Calculated properties

magnesium at a Σ5 (001) twist boundary in body-centered cubic molybdenum, substitutional at Mo site, 2.01 solute atoms/nm²
functional: r²SCAN
shortest Mg-Mo contact: 2.74 Å
net Bader charge of the Mg solute atom: 1.56 e
dilation normal to the GB plane relative to the clean GB: 0.05 Å